{"compound": "Ru₇₂Al₁₈N₁₀ (amorphous)", "system": "melt-and-quench structure, atoms held fixed", "method": "LDA + Kubo-Greenwood on PBEsol geometries", "remark": "the same calculation in r2SCAN missed its lab check on glasses; a learned potential made the glass", "residual resistivity [μΩ·cm]": 131}
{"compound": "Ir", "space_group": "Fm3̄m", "system": "randomly distributed Ag_Ir substitutional defects, defect-to-lattice-site ratio 2.9:100, frozen ions, orientationally averaged", "method": "PBEsol + Kubo-Greenwood", "residual resistivity ρ0 [μΩ·cm]": 9.3, "ratio of residual resistivity ρ0 to defect content [μΩ cm per % of sites]": 3.2}
{"compound": "Cu", "space_group": "Fm3̄m", "system": "randomly distributed Mo_Cu substitutional defects, concentration of 2.9 per 100 lattice sites, magnetic moments initialized parallel, no lattice vibrations, isotropic average, spin-up and spin-down channels conducting in parallel", "method": "LDA + Kubo-Greenwood on PBEsol geometries", "remark": "over 15% unsure, as the sampled cells differ; spin mixing could raise it; relaxed without spin", "residual resistivity ρ0 [μΩ·cm]": 41.1, "ratio of residual resistivity ρ0 to defect content [μΩ cm per % of sites]": 14}
{"compound": "AlNi", "space_group": "Pm3̄m", "system": "randomly distributed Sb_Al substitutional defects, c = 2.8/100 per lattice site, or 6% relative to Al sites only, static ions, directional average", "method": "PBEsol + Kubo-Greenwood", "residual resistivity ρ0 [μΩ·cm]": 5.3, "ratio of residual resistivity ρ0 to defect content [μΩ cm per % of sites]": 1.9}
{"compound": "TiSi2", "space_group": "Fddd", "system": "randomly placed Nb atoms on Ti sites, 2.9 per 100 lattice sites, or 9% of the Ti sites, atoms at rest, averaged over directions", "method": "LDA + Kubo-Greenwood on PBEsol geometries", "remark": "the extrapolation to zero broadening is over 20% unsure; may be somewhat high, as the method gives the perfect crystal a resistivity too", "residual resistivity ρ0 [μΩ·cm]": 6.0, "ratio of residual resistivity ρ0 to defect content [μΩ cm per % of sites]": 2.1}
{"compound": "NiSi", "space_group": "Pnma", "system": "randomly distributed Ag_Ni substitutional defects, c = 3.1/100 per lattice site, or 6% relative to Ni sites only, static ions, directional average", "method": "r²SCAN + Kubo-Greenwood on PBEsol geometries", "remark": "the extrapolation to zero broadening is over 20% unsure; may be somewhat high, as the method gives the perfect crystal a resistivity too", "residual resistivity ρ0 [μΩ·cm]": 6.0, "ratio of residual resistivity ρ0 to defect content [μΩ cm per % of sites]": 1.9}
{"compound": "Al", "space_group": "Fm-3m", "system": "randomly placed F atoms on Al sites, 12.0 per 100 lattice sites, atoms at rest, averaged over directions", "method": "PBEsol + Kubo-Greenwood", "remark": "the lattice partly rebuilt itself on relaxing", "residual resistivity ρ0 [μΩ·cm]": 39.7, "ratio of residual resistivity ρ0 to defect content [μΩ cm per % of sites]": 3.3}
{"compound": "W₇₂N₁₈O₁₀ (amorphous)", "system": "melt-and-quench structure, atoms held fixed", "method": "PBEsol + Kubo-Greenwood", "remark": "the same calculation in r2SCAN missed its lab check on glasses; a learned potential made the glass", "residual resistivity [μΩ·cm]": 172}
{"compound": "Ni₃₆Al₅₄N₁₀ (amorphous)", "system": "melt-and-quench structure, atoms held fixed", "method": "r²SCAN + Kubo-Greenwood on PBEsol geometries", "remark": "this method missed its lab check on glasses; a learned potential made the glass", "residual resistivity [μΩ·cm]": 195}
{"compound": "Al₂Cu", "space_group": "I4/mcm", "system": "randomly distributed Nb_Al substitutional defects, c = 6.2/100 per lattice site, or 9% relative to Al sites only, static ions, directional average", "method": "LDA + Kubo-Greenwood on PBEsol geometries", "residual resistivity ρ0 [μΩ·cm]": 81.2, "ratio of residual resistivity ρ0 to defect content [μΩ cm per % of sites]": 13}
{"compound": "Ru₅₄Si₃₆N₁₀ (amorphous)", "system": "melt-and-quench structure, atoms held fixed", "method": "PBEsol + Kubo-Greenwood", "remark": "the same calculation in r2SCAN missed its lab check on glasses; quenched so fast that a real film may be bonded otherwise; a learned potential made the glass", "residual resistivity [μΩ·cm]": 237}
{"compound": "Al₃Sc", "space_group": "Pm3̄m", "system": "randomly distributed Ge_Al substitutional defects, c = 2.9/100 per lattice site, or 4% relative to Al sites only, static ions, directional average", "method": "LDA + Kubo-Greenwood on PBEsol geometries", "remark": "over 15% unsure, as the sampled cells differ; the extrapolation to zero broadening is over 20% unsure", "residual resistivity ρ0 [μΩ·cm]": 5.7, "ratio of residual resistivity ρ0 to defect content [μΩ cm per % of sites]": 2.0}
{"compound": "AlSc₂", "space_group": "P6₃/mmc", "system": "randomly distributed Al vacancies, c = 5.9/100 per lattice site, or 18% relative to Al sites only, static ions, directional average", "method": "LDA + Kubo-Greenwood on PBEsol geometries", "remark": "many defects may have changed form on relaxing", "residual resistivity ρ0 [μΩ·cm]": 176, "ratio of residual resistivity ρ0 to defect content [μΩ cm per % of sites]": 30}
{"compound": "Co", "space_group": "P63/mmc", "system": "randomly placed interstitial B atoms, 12.0 per 100 lattice sites, begun with parallel moments, atoms at rest, averaged over directions, two spin channels in parallel", "method": "r²SCAN + Kubo-Greenwood on PBEsol geometries", "remark": "not checked against measurements; spin mixing could raise it; functionals differ widely on it; from only two cells; many defects may have changed form on relaxing; a cell changed shape, which a film might not allow; this functional tends to overestimate metals' moments", "residual resistivity ρ0 [μΩ·cm]": 60.4, "ratio of residual resistivity ρ0 to defect content [μΩ cm per % of sites]": 5.0}
{"compound": "Ru₃₀Al₄₅C₂₅ (amorphous)", "system": "melt-and-quench structure, atoms held fixed", "method": "LDA + Kubo-Greenwood on PBEsol geometries", "remark": "the same calculation in r2SCAN missed its lab check on glasses; the true value may be far higher, owing to localization; some light atoms bonded to each other; not fully relaxed; a learned potential made the glass", "residual resistivity [μΩ·cm]": 367}
{"compound": "Co₂Si", "space_group": "Pnma", "system": "randomly distributed Si_Co substitutional defects, Mott two-current model, 6.2 in every 100 lattice sites, equivalent to 9% of Co sites, spins initialized ferromagnetically, lattice vibrations neglected, direction-averaged", "method": "LDA + Kubo-Greenwood on PBEsol geometries", "remark": "may be somewhat high, as the method gives the perfect crystal a resistivity too; spin mixing could raise it; the host has few or slow carriers, so it may be off severalfold; any ferromagnetism of this host is weak, and may not be real", "residual resistivity ρ0 [μΩ·cm]": 171, "ratio of residual resistivity ρ0 to defect content [μΩ cm per % of sites]": 27}
{"compound": "amorphous PtAl2", "system": "melt-quenched, atoms at rest", "method": "LDA + Kubo-Greenwood on PBEsol geometries", "remark": "the same calculation in r2SCAN missed its lab check on glasses; a learned potential made the glass", "residual resistivity [μΩ·cm]": 151}
{"compound": "NTi", "space_group": "Fm3̄m", "system": "randomly distributed Mo_Ti substitutional defects, c = 12.0/100 per lattice site, or 24% relative to Ti sites only, static ions, directional average", "method": "r²SCAN + Kubo-Greenwood on PBEsol geometries", "residual resistivity ρ0 [μΩ·cm]": 120, "ratio of residual resistivity ρ0 to defect content [μΩ cm per % of sites]": 10}
{"compound": "NZr", "space_group": "Fm3̄m", "system": "randomly distributed Ta_Zr substitutional defects, c = 12.0/100 per lattice site, or 24% relative to Zr sites only, static ions, directional average", "method": "r²SCAN + Kubo-Greenwood on PBEsol geometries", "remark": "spin-orbit coupling, which is left out, could raise it", "residual resistivity ρ0 [μΩ·cm]": 8.2, "ratio of residual resistivity ρ0 to defect content [μΩ cm per % of sites]": 0.68}
{"compound": "Ni3Al", "space_group": "Pm-3m", "system": "randomly placed Ni vacancies, 2.9 per 100 lattice sites, or 4% of the Ni sites, begun with parallel moments, atoms at rest, averaged over directions, two spin channels in parallel", "method": "LDA + Kubo-Greenwood on PBEsol geometries", "remark": "the extrapolation to zero broadening is over 20% unsure; may be somewhat high, as the method gives the perfect crystal a resistivity too; spin mixing could raise it; spin-orbit coupling, which is left out, would probably raise it; any ferromagnetism of this host is weak, and may not be real", "residual resistivity ρ0 [μΩ·cm]": 23.7, "ratio of residual resistivity ρ0 to defect content [μΩ cm per % of sites]": 8.2}
{"compound": "W", "space_group": "Im3̄m", "system": "randomly distributed Ru_W substitutional defects, defect-to-lattice-site ratio 12.0:100, frozen ions, orientationally averaged", "method": "PBEsol + Kubo-Greenwood", "residual resistivity ρ0 [μΩ·cm]": 33.5, "ratio of residual resistivity ρ0 to defect content [μΩ cm per % of sites]": 2.8}
{"compound": "RuAl", "space_group": "Pm-3m", "system": "randomly placed interstitial B atoms, 2.8 per 100 lattice sites, atoms at rest, averaged over directions", "method": "LDA + Kubo-Greenwood on PBEsol geometries", "remark": "not checked against measurements", "residual resistivity ρ0 [μΩ·cm]": 8.3, "ratio of residual resistivity ρ0 to defect content [μΩ cm per % of sites]": 2.9}
{"compound": "Ni₂Si", "space_group": "Pnma", "system": "randomly distributed F_Ni substitutional defects, c = 6.2/100 per lattice site, or 9% relative to Ni sites only, static ions, directional average", "method": "LDA + Kubo-Greenwood on PBEsol geometries", "remark": "many defects may have changed form on relaxing", "residual resistivity ρ0 [μΩ·cm]": 115, "ratio of residual resistivity ρ0 to defect content [μΩ cm per % of sites]": 18}
{"compound": "Ru₆₅Ta₃₅ (amorphous)", "system": "melt-and-quench structure, atoms held fixed", "method": "PBEsol + Kubo-Greenwood", "remark": "the same calculation in r2SCAN missed its lab check on glasses; a learned potential made the glass", "residual resistivity [μΩ·cm]": 132}